Computed values

Formula, Space group, Functional, Remark, Static ε_r, measured
calcium molybdenum oxide (CaMoO4), "C2/m, no. 12", r²SCAN, has imaginary modes, 7, CaMoO4 (I41/a): static permittivity = 10.79